{"compound": "Nb3WMo3", "space_group": "Fmm2", "system": "-1.5% uniaxial strain along [010]", "method": "r2SCAN", "a [Å]": 3.213, "lattice constant b [Å]": 4.471, "unit-cell edge length c [Å]": 32.21, "mass density [g/cc]": 10.77, "mean distance to the closest neighbouring atom [Å]": 2.739, "minimum distance from Nb to its nearest neighbors [Å]": 2.753}
{"compound": "Sc3Y2Ga2N7", "space_group": "R3m", "system": "at 3 GPa", "method": "r2SCAN", "volumetric strain [%]": -1.446}
{"compound": "MnFe14Si", "space_group": "Cmmm, no. 65", "method": "PBEsol", "longest Si bond length in the first coordination shell [Å]": 2.413}
{"compound": "Nb2ZrSeTe5", "space_group": "P3m1, no. 156", "system": "biaxially strained by -2.4% in the (0001) plane", "method": "HSE06+D3(BJ)", "electronic density of states near the Fermi level (within about 0.2 eV) [states/eV per atom]": 0.447}
{"compound": "Rh5Mn", "space_group": "P-3m1, no. 164", "method": "rVV10", "average volume per atom [Å³/atom]": 14}
{"compound": "TiNi4Al5", "space_group": "P4/mmm", "system": "+1% biaxial strain in the (001) plane", "method": "HSE06", "electronic density of states near the Fermi level (within about 0.2 eV) [states/eV per atom]": 0.286}
{"compound": "MnPtCo3Ni3", "space_group": "Amm2, no. 38", "system": "at the lattice parameters of MnFeCo3Ni3", "method": "r2SCAN", "electronic density of states near the Fermi level (within about 0.2 eV) [states/eV per atom]": 0.734, "DOS spin polarization near E_F [%]": -55.80, "maximum local spin moment [Bohr magnetons]": 3.384}
{"compound": "V2Ti3Si4", "space_group": "P21/c", "system": "+0.75% biaxial strain in the (001) plane", "method": "r2SCAN", "electronic density of states near the Fermi level (within about 0.4 eV) [states/eV per atom]": 0.487, "ΔE vs. the undeformed cell [meV per atom]": 1.760, "average in-plane stress (tensile positive) [GPa]": 2.696}
{"compound": "zinc cyanamide", "space_group": "I-42d, no. 122", "method": "PBEsol", "remark": "without LO-TO splitting", "highest phonon wavenumber at q = 0 (without LO–TO splitting) [cm⁻¹]": 2116}
{"compound": "ytterbium(II) bromide", "space_group": "P-3m1, no. 164", "method": "HSE06+D3", "remark": "doubtful: two programs disagree under rVV10; 4f levels left out", "calculated band-gap energy [eV]": 5.8}
{"compound": "Cd2Hg2STe3", "space_group": "P3m1, no. 156", "method": "PBEsol", "remark": "without LO-TO splitting", "highest phonon wavenumber at q = 0 (without LO–TO splitting) [cm⁻¹]": 261}
{"compound": "CsCl-type calcia", "system": "4 GPa", "method": "rSCAN", "direction-averaged hole mass m_h (harmonic mean) [m_e]": 0.731}
{"compound": "FeSeO", "space_group": "P21/c, no. 14", "system": "biaxially strained by +1.2% in the (100) plane", "method": "HSE06", "average volume per atom [Å³/atom]": 12}
{"compound": "YTi2Ge4", "space_group": "Immm, no. 71", "method": "PBEsol", "electronic density of states near the Fermi level (within about 0.2 eV) [states/eV per atom]": 0.585}
{"compound": "RbKHgSb", "space_group": "P-3m1, no. 164", "method": "HSE06", "remark": "doubtful: it includes the strain energy of another functional's geometry", "formation enthalpy [eV/atom]": -0.3}
{"compound": "MnAg5Al", "space_group": "P4/mmm, no. 123", "method": "SevenNet-l3i5 (machine-learned potential)", "remark": "doubtful: it relaxed to a cell whose proportions differ from the given one's by over 8%", "B_0 [GPa]": 88}